{"compound": "VTlF2", "system": "film with its surfaces parallel to the (11-20) planes, about 10 Å thick (on the ordered crystal's own axes), with Al for the outermost Tl", "method": "HSE06", "remark": "doubtful", "N(E) within ~0.2 eV of E_F [states/eV per atom]": 0.119, "spin polarization near the Fermi level [%]": -4.25}
{"compound": "Pd2GeSi", "space_group": "#4", "method": "PBEsol", "N(E) within ~0.2 eV of E_F [states/eV per atom]": 0.296}
{"compound": "MgLa2IrO6", "space_group": "P21/c", "system": "(010) surface, 11.2 Å film", "method": "r2SCAN", "maximum local spin moment [μB]": 0.526}
{"compound": "Ti4NiAl7", "space_group": "#71", "system": "(001) face, 18.0 Å film", "method": "r2SCAN-L", "remark": "doubtful: it includes the strain energy of another functional's geometry", "E_surf [J/m2]": 1.7}